HSE06 + a hydrogenic model with r²SCAN's band mass gives Sn_Ga in rhombohedral indium gallium zinc oxide (ZnInGaO₄) (space group R3m, rhombohedral) (remark: the host's gap may be too narrow; this method missed its lab check) a (+/0) charge transition level above the VBM of 3.01 eV and a (+/0) charge transition level below the CBM of 0.03 eV.
HSE predicts that a substitutional nitrogen impurity (N_O) in amorphous In-Ga-Zn-O of composition In:Ga:Zn = 1:1:4 (averaged over sites) (remark: a learned potential made the glass; not checked against measurements, and a related check on crystals missed) has a (+/-) charge transition level above the VBM of 1.56 eV.
r²SCAN with HSE06 band edges predicts that In_Al in sapphire (aluminum oxide) (remark: the host's gap may be too narrow) has a (0/2-) charge transition level above the VBM of 7.52 eV and a (0/2-) charge transition level below the CBM of 0.59 eV.
r²SCAN+rVV10 gives Si_W in free-standing monolayer 2H-WS₂ (remark: such values missed their lab check) a (+/0) charge transition level above the VBM of -0.02 eV, a (+/0) charge transition level below the CBM of 2.00 eV, a Fermi-level position of the +1/0 charge-state transition, with the vacuum level as zero of -5.97 eV, a (0/-) charge transition level above the VBM of 1.12 eV, a (0/-) charge transition level below the CBM of 0.85 eV and a Fermi-level position of the 0/-1 charge-state transition, with the vacuum level as zero of -4.83 eV.
r²SCAN+rVV10 with spin–orbit coupling gives Zn on B's site in free-standing monolayer h-BN (remark: such values missed their lab check) a (+/0) charge transition level above the VBM of -0.43 eV, a Fermi-level position of the +1/0 charge-state transition, with the vacuum level as zero of -6.48 eV, a (0/-) charge transition level above the VBM of 1.57 eV and a Fermi-level position of the 0/-1 charge-state transition, with the vacuum level as zero of -4.47 eV.
DD-r²SCAN predicts that Tiᵢ in beta-silicon nitride (μ_tot(q = 0) = 2 μB, μ_tot(q = -1) = 1 μB, q = 0 in a metastable atomic configuration) (remark: one charge is never the lowest (negative U)) has a (0/-) charge transition level above the VBM of 4.41 eV and a (0/-) charge transition level below the CBM of 2.54 eV.
DD-RSH-CAM + a hydrogenic model with r²SCAN's band mass gives interstitial K in MgO (space group Fm-3m) (remark: a lower state may be missing; the host's gap may be too wide; this method missed its lab check) a (+/0) charge transition level above the VBM of 8.47 eV and a (+/0) charge transition level below the CBM of 0.05 eV.
r²SCAN predicts that Sc_Si in 4H-silicon carbide (Si(k) site, total magnetization 1 μ_B (q = 0) and 0 μ_B (q = -1)) (remark: this method missed its lab check) has a (0/-) charge transition level above the VBM of 0.23 eV and a (0/-) charge transition level below the CBM of 2.38 eV. Experimentally, SiC (6H, P63mc) has a defect level above the valence band of 0.55 eV (for Sc, acceptor, thermal ionisation energy, one of two values, Hall or admittance spectroscopy).
dielectric-dependent range-separated hybrid r²SCAN predicts that the Se adatom defect in free-standing monolayer MoS₂ (2H phase) (remark: a charge is only barely stable; such values missed their lab check) has a (+/0) charge transition level above the VBM of 0.09 eV, a (+/0) charge transition level below the CBM of 2.66 eV and a Fermi-level position of the +1/0 charge-state transition, with the vacuum level as zero of -6.57 eV.
r²SCAN predicts that N on O's site in amorphous In-Ga-Zn oxide (In:Ga:Zn = 1:2:1) (at an O site originally bonded to Ga at 1.82 Å, Ga at 1.85 Å, Ga at 2.09 Å) (remark: a learned potential made the glass; not checked against measurements, and a related check on crystals missed; one site in one model; includes a lasting rearrangement of the glass) has a (+/-) charge transition level above the VBM of 1.02 eV.
r²SCAN gives interstitial Ir in monoclinic HfO2 (space group P21/c) (net spin 1 μB at charge 0 and 0 μB at charge -1, in a metastable form at charge 0) (remark: one charge is never the lowest (negative U); this method missed its lab check) a (0/-) charge transition level above the VBM of 2.58 eV and a (0/-) charge transition level below the CBM of 2.01 eV.
HISS predicts that Mn on Si's site in zinc-blende SiGe (space group F-43m) (an ordered alloy, net spin 3 μB at charge 0 and 4 μB at charge -1) (remark: may be a broken-symmetry spin state; this method missed its lab check) has a (0/-) charge transition level above the VBM of 0.48 eV and a (0/-) charge transition level below the CBM of 0.87 eV.
G₀W₀@r²SCAN + r²SCAN relaxation energies predicts that Tiᵢ in monoclinic ordered Ga₀.₁₂₅Al₀.₈₇₅N (space group Cm, monoclinic) (ordered alloy) (remark: a lower state may be missing; less sure for a partly filled d or f shell; a charge may not be stable; the host's gap may be too narrow; not converged with the cell's size; not checked against measurements) has a (-/2-) charge transition level above the VBM of 5.16 eV.
HSE gives Mgᵢ in 2H-tungsten diselenide (space group P6₃/mmc, hexagonal) (remark: a lower state may be missing; a less sure level; may be too deep; this method missed its lab check) a (+/0) charge transition level above the VBM of 1.31 eV and a (+/0) charge transition level below the CBM of 0.21 eV.
DD-RSH-CAM gives C_N in monoclinic ordered In₀.₁₂₅Al₀.₈₇₅N (space group Cm, monoclinic) (ordered-alloy cell, site 2a, Al coordination number 4, mean interatomic distance to these Al atoms 1.92 Å) (remark: an unsure finite-size correction; this method missed its lab check) a (5+/4+) charge transition level above the VBM of 0.61 eV and a (5+/4+) charge transition level below the CBM of 4.61 eV.
r²SCAN+rVV10 predicts that Cu on Te's site in free-standing monolayer 2H-MoTe2 (remark: such values missed their lab check) has a (+/0) charge transition level above the VBM of 0.18 eV, a (+/0) charge transition level below the CBM of 1.00 eV, a Fermi-level position of the +1/0 charge-state transition, with the vacuum level as zero of -4.90 eV, a (0/-) charge transition level above the VBM of 0.83 eV, a (0/-) charge transition level below the CBM of 0.34 eV and a Fermi-level position of the 0/-1 charge-state transition, with the vacuum level as zero of -4.25 eV.